Calculated properties

Crystal	Space group	Case	Method	Remark	Result
Ni8Al (301)	I4/mmm, no. 139	-	RPBE	-	oxygen adsorption energy calculated with the RPBE functional 0.049 eV
Y2Cu5Al5	Pmmm, no. 47	-	RPBE	-	oxygen adsorption energy calculated with the RPBE functional -2.20 eV; *NH2 adsorption energy ΔE from RPBE -0.85 eV; RPBE adsorption energy difference ΔE_O − ΔE_NH2 -1.35 eV
Ag5Au5Zn2	C2/m, no. 12	-	RPBE	+0.72 eV on another face	oxygen adsorption energy calculated with the RPBE functional 1.13 eV
Ga2GeTe (110)	I-42d, no. 122	-	RPBE	relaxed again to a volume 10% larger than its try's	oxygen adsorption energy calculated with the RPBE functional 0.35 eV; *CO adsorption energy ΔE from RPBE -0.05 eV; RPBE adsorption energy difference ΔE_O − ΔE_CO 0.40 eV
Sr2Pd (100)	Pnma, no. 62	-	RPBE	relaxed again to a c axis 13% longer than its try's	oxygen adsorption energy calculated with the RPBE functional -2.22 eV
Zr2Fe3Ir	R-3m	(02-21) surface	RPBE	-	oxygen adsorption energy calculated with the RPBE functional -2.675 eV
V2Pt3 (001)	I4/mmm, no. 139	-	RPBE	-	oxygen adsorption energy calculated with the RPBE functional 2.09 eV
Fe3Sn (001)	Pmmn, no. 59	-	RPBE	-	oxygen adsorption energy calculated with the RPBE functional -0.297 eV
ThCr2Si2-type LaCo2Si2 (001)	-	-	RPBE	-	oxygen adsorption energy calculated with the RPBE functional -1.83 eV; carbon adsorption energy calculated with the RPBE functional 2.12 eV; carbon adsorption energy minus oxygen adsorption energy calculated with the RPBE functional 3.954 eV
Mn11Ge8 (100)	Pnma, no. 62	-	RPBE	-	oxygen adsorption energy calculated with the RPBE functional -0.58 eV; nitrogen adsorption energy calculated with the RPBE functional -0.72 eV; nitrogen adsorption energy minus oxygen adsorption energy calculated with the RPBE functional -0.134 eV
Fe3Rh4Si	I4/mmm	(114) surface	RPBE	-	oxygen adsorption energy calculated with the RPBE functional -0.234 eV
B2 IrAl (110)	-	slab: large	RPBE	-	oxygen adsorption energy calculated with the RPBE functional 0.04 eV
Cd2GeAs4 (001)	Pnma, no. 62	-	RPBE	-	oxygen adsorption energy calculated with the RPBE functional 1.14 eV; *CO adsorption energy ΔE from RPBE -0.03 eV; RPBE adsorption energy difference ΔE_O − ΔE_CO 1.18 eV
Fe2Co3Ga (10-12)	P-3m1, no. 164	-	RPBE	-	oxygen adsorption energy calculated with the RPBE functional -0.444 eV
Ir3S8 (10-11)	R-3, no. 148	slab: large	RPBE	-	oxygen adsorption energy calculated with the RPBE functional 1.28 eV
Nb2Te (001)	C2/m, no. 12	-	RPBE	-	oxygen adsorption energy calculated with the RPBE functional -0.26 eV; *H2O adsorption energy ΔE from RPBE -0.25 eV; RPBE adsorption energy difference ΔE_O − ΔE_H2O -0.01 eV
Al (aluminum)	-	(111) facet	RPBE	-	oxygen adsorption energy calculated with the RPBE functional -1.602 eV
W13Mo3 (111)	Amm2, no. 38	-	RPBE	-	oxygen adsorption energy calculated with the RPBE functional -1.56 eV; carbon adsorption energy calculated with the RPBE functional 1.05 eV; carbon adsorption energy minus oxygen adsorption energy calculated with the RPBE functional 2.61 eV
LiSb2Te4	R-3m	(0001) surface	RPBE	-	oxygen adsorption energy calculated with the RPBE functional 2.03 eV; *CO adsorption energy ΔE from RPBE -0.01 eV; RPBE adsorption energy difference ΔE_O − ΔE_CO 2.04 eV
double perovskite La2NiPtO6 (011)	-	-	RPBE	-	oxygen adsorption energy calculated with the RPBE functional 1.658 eV; *OOH adsorption energy ΔE from RPBE 2.88 eV; RPBE adsorption energy difference ΔE_O − ΔE_OOH -1.22 eV
orthorhombic SrIrO3 (100)	-	-	RPBE	-	oxygen adsorption energy calculated with the RPBE functional 0.93 eV; chlorine adsorption energy calculated with the RPBE functional -0.86 eV; oxygen adsorption energy minus chlorine adsorption energy calculated with the RPBE functional 1.79 eV
ThGa2 (112)	I41/amd, no. 141	-	RPBE	-	oxygen adsorption energy calculated with the RPBE functional -1.82 eV; *CO adsorption energy ΔE from RPBE -0.93 eV; RPBE adsorption energy difference ΔE_O − ΔE_CO -0.88 eV
YZr2N3	C2/m, no. 12	slab: large	RPBE	-	oxygen adsorption energy calculated with the RPBE functional -0.935 eV
Fe4Pd5 (301)	I4/mmm, no. 139	-	RPBE	-	oxygen adsorption energy calculated with the RPBE functional -0.525 eV
Na6GaAs3 (001)	P21/c, no. 14	-	RPBE	relaxed again to a volume 11% larger than its try's	oxygen adsorption energy calculated with the RPBE functional 0.25 eV; *CO adsorption energy ΔE from RPBE -0.18 eV; RPBE adsorption energy difference ΔE_O − ΔE_CO 0.43 eV
Cu8Si	I4/mmm	(301) surface	RPBE	-	oxygen adsorption energy calculated with the RPBE functional 0.18 eV; *CO adsorption energy ΔE from RPBE -0.53 eV; RPBE adsorption energy difference ΔE_O − ΔE_CO 0.71 eV
Cu3IO4	Fm-3m	(110) surface	RPBE	-	oxygen adsorption energy calculated with the RPBE functional 2.01 eV; *OH adsorption energy ΔE from RPBE 0.83 eV; RPBE adsorption energy difference ΔE_O − ΔE_OH 1.18 eV
Tm2GaGe (10-1)	P21/m, no. 11	-	RPBE	-	oxygen adsorption energy calculated with the RPBE functional -1.49 eV; *CO adsorption energy ΔE from RPBE -1.05 eV; RPBE adsorption energy difference ΔE_O − ΔE_CO -0.44 eV
TiCoNi2 (100)	Amm2, no. 38	-	RPBE	-	oxygen adsorption energy calculated with the RPBE functional -1.085 eV; *OOH adsorption energy ΔE from RPBE 2.71 eV; RPBE adsorption energy difference ΔE_O − ΔE_OOH -3.80 eV
SrPd4Au8	I4/mmm, no. 139	-	RPBE	+1.41 eV on another face	oxygen adsorption energy calculated with the RPBE functional 1.068 eV
LaCu2Sn2	P4/nmm	(112) surface	RPBE	-	oxygen adsorption energy calculated with the RPBE functional -0.61 eV; *CO adsorption energy ΔE from RPBE -0.83 eV; RPBE adsorption energy difference ΔE_O − ΔE_CO 0.22 eV
Ni5O6 (131)	C2/m, no. 12	slab: large	RPBE	-	oxygen adsorption energy calculated with the RPBE functional 2.67 eV